DFT results

1. regular Al-Sn bond near the interface of amorphous Al2O3 on SnO(001), 0.7 Å into the SnO from interface 1, total charge 0, reaction: Al-Sn + H2O → Al-OH + H-Sn: HISS (remark: one path at one site in one model; an end point may not be fully relaxed; not checked against measurements) energy of the transition state relative to the neutral site alone and H2O in the gas 1.97 eV, energy of the final state relative to the neutral site alone and H2O in the gas 0.35 eV
2. missing O atom near the interface of a Si4O5N2 film on Si(001), 0.3 Å into the amorphous Si4O5N2 from interface 1, total charge 0, reaction: Si-Si + H2O → Si-OH + H-Si: r²SCAN (remark: one path at one site in one model; an end point may not be fully relaxed; more than one step, with one saddle converged; not checked against measurements) energy of the transition state relative to the neutral site alone and H2O in the gas 1.51 eV
3. a regular In-O bond near the interface of amorphous SiO2 on amorphous InGaZnO4 (model 2), 0.2 Å into the amorphous SiO2 from interface 2, total charge 0, reaction: In-O + H2O → In-OH + H-O: HISS (remark: one path at one site in one model; the bonds that change differ from those named; not checked against measurements) energy of the transition state relative to the neutral site alone and H2O in the gas 0.97 eV, energy of the final state relative to the neutral site alone and H2O in the gas 0.41 eV
4. regular Si-O bond near the interface of SiO2 on the polar faces of 4H-SiC, 0.1 Å into the amorphous SiO2 from interface 1, the Si face, (0001), of 4H-SiC against SiO2, total charge 0, reaction: Si-O + H2O → Si-OH + H-O: RPBE (remark: one path at one site in one model; the bonds that change differ from those named; more than one step, with one saddle converged; not checked against measurements) energy of the transition state relative to the neutral site alone and H2O in the gas 3.00 eV
5. regular Hf-O bond near the interface of HfO2/nitrided SiO2 on Si(001), 1.1 Å into the amorphous SiO2 from interface 2, the first interface of SiO2 with HfO2, total charge 0, reaction: Hf-O + H2O → Hf-OH + H-O: HSE06 (remark: one path at one site in one model; no saddle lies above both ends; not checked against measurements) energy of the transition state relative to the neutral site alone and H2O in the gas 2.02 eV